Calculated properties

GGA-PBEsol predicts that monoclinic SrLi2Br4 (No. 12) has a harmonic mean of the directional hole effective masses of 1.205 m_0, a Hill-averaged shear modulus GH of 4.97 GPa, a Hill Young's modulus EH of 12.95 GPa, a Poisson's ratio from the Hill-averaged bulk and shear moduli of 0.302, a longitudinal sound speed in the polycrystalline material of 2.294 km s⁻¹ and an isotropic aggregate VS of 1.222 km s⁻¹.

HSE gives rhombohedral SnPb4S4Se (No. 166) (remark: doubtful) a harmonic mean of the directional hole effective masses of 0.123 m_0.

r²SCAN gives Rb4K4SeS3 (Pm) a harmonic mean of the directional hole effective masses of 1.762 m_0, a frequency of the highest optical mode at Γ in the computed cell of 193.5 1/cm and a mixing energy relative to RbKS and RbKSe in the Pnma structure of 1.934 meV per atom.

LDA gives Sc2ZnTiO6 (R-3) a harmonic mean of the directional hole effective masses of 1.035 m_0.

LDA predicts that rhombohedral RhAuO2 (No. 166) has a harmonic mean of the directional hole effective masses of 2.196 m_0, a Hill-averaged shear modulus GH of 50.83 GPa, a Hill Young's modulus EH of 141.0 GPa, an elastic stiffness c11 of 268.7 GPa and an elastic stiffness c12 of 138.0 GPa.

PBEsol+D3(BJ) gives monoclinic B2BrI5 (No. 6) (remark: doubtful) a harmonic mean of the directional hole effective masses of 1.221 m_0.

GGA-PBEsol predicts that BaLu2S4 (Fd-3m) has a harmonic mean of the directional hole effective masses of 0.818 m_0, an elastic stiffness c11 of 58.55 GPa, an elastic stiffness c12 of 58.78 GPa and an elastic stiffness c44 of 18.66 GPa.

r2SCAN+D4 predicts that orthorhombic Zn3CdSeTe3 (No. 38) has a harmonic mean of the directional hole effective masses of 0.237 m_0.

r2SCAN+SOC gives triclinic AlInCu2S2Se2 (No. 1) a harmonic mean of the directional hole effective masses of 0.528 m_0.

GGA-PBEsol predicts that monoclinic GaB3N4 (No. 8) has a harmonic mean of the directional hole effective masses of 0.854 m_0, a Hill-averaged shear modulus GH of 213.8 GPa, a Hill Young's modulus EH of 519.3 GPa, a frequency of the highest optical mode at Γ in the computed cell of 1056 1/cm, a mixing energy relative to GaN and BN in the P63mc structure of 316.2 meV per atom and a Poisson's ratio from the Hill-averaged bulk and shear moduli of 0.214.

r²SCAN predicts that monoclinic Ca2Sr4P3At3 (No. 12) has a harmonic mean of the directional hole effective masses of 0.707 m_0, a frequency of the highest optical mode at Γ in the computed cell of 255.8 1/cm and a mixing energy relative to Sr2PAt and Ca2PAt in the R-3m structure of 5.520 meV per atom.

GGA-PBEsol gives monoclinic ZrMg2O4 (No. 12) a harmonic mean of the directional hole effective masses of 0.928 m_0, a Hill-averaged shear modulus GH of 59.02 GPa, a Hill Young's modulus EH of 154.7 GPa, a Poisson's ratio from the Hill-averaged bulk and shear moduli of 0.310 and a longitudinal sound speed in the polycrystalline material of 7.549 km s⁻¹.

EV93 gives GaSbSe4 (P-42c) a harmonic mean of the directional hole effective masses of 0.740 m_0.

GGA-PBEsol predicts that triclinic BiInRb2Br5Cl (No. 1) has a harmonic mean of the directional hole effective masses of 0.204 m_0, a Hill-averaged shear modulus GH of 4.67 GPa, a Hill Young's modulus EH of 12.68 GPa, a frequency of the highest optical mode at Γ in the computed cell of 182.9 1/cm, a mixing energy relative to Rb2InBiCl6 and Rb2InBiBr6 in the R3 structure of 0.309 meV per atom and a Poisson's ratio from the Hill-averaged bulk and shear moduli of 0.358.

TASK predicts that tetragonal Na2FrAsSe4 (No. 121) (remark: doubtful) has a harmonic mean of the directional hole effective masses of 1.990 m_0.

HSE gives rhombohedral AuBa2As (No. 160) (remark: doubtful) a harmonic mean of the directional hole effective masses of 1.620 m_0.

r2SCAN+D3(BJ)+SOC gives orthorhombic Ba5SSe4 (No. 71) a harmonic mean of the directional hole effective masses of 0.531 m_0.

GGA-PBEsol gives Zn7Se2Te5 (R3m) a harmonic mean of the directional hole effective masses of 0.209 m_0.

r²SCAN gives triclinic Al2BaSiSe6 (No. 1) (remark: doubtful) a harmonic mean of the directional hole effective masses of 1.090 m_0.

r²SCAN predicts that monoclinic Rb2TeS2F4 (No. 12) (remark: doubtful) has a harmonic mean of the directional hole effective masses of 2.602 m_0.

r2SCAN+D3(BJ)-ATM predicts that Ag2ZnSiS4 (I-4) has a harmonic mean of the directional hole effective masses of 0.953 m_0.

r²SCAN predicts that triclinic ZnAg2SiSeS3 (No. 1) (remark: doubtful) has a harmonic mean of the directional hole effective masses of 0.895 m_0.

r²SCAN predicts that trigonal AlHgTeI (No. 156) has a harmonic mean of the directional hole effective masses of 0.870 m_0.

r²SCAN predicts that trigonal BiInCsH (No. 156) (remark: doubtful: the gap is so narrow that the bands may be inverted) has a harmonic mean of the directional hole effective masses of 0.059 m_0.